## MgHfF6 [Fm-3m]
DFT-LDA results
remark: doubtful: it includes the strain energy of another functional's geometry
ΔEf: -4.02 eV per atom

## tetragonal Cs5AuO2Te [P4/mmm]
r2SCAN meta-GGA results
remark: doubtful
hole effective mass mh* harmonically averaged over directions: 1.948 m_0

## Sn3Se4 [Pbam]
WC results
near-Fermi-level density of states (DOS, window half-width ≈ 0.4 eV): 0.157 states/eV per atom

## tetragonal ordered Ta0.75Nb0.25W [P4/mmm]
vdW-DF3-opt1 results
ΔEf: -0.10 eV per atom